Calculated properties

Compound, Space group, Method, Mean distance from C to its 4 nearest neighbours [Å], Mean distance from Si to its 4 nearest neighbours [Å]
SiC3N4, No. 6, DFT (r2SCAN), 1.540, 1.728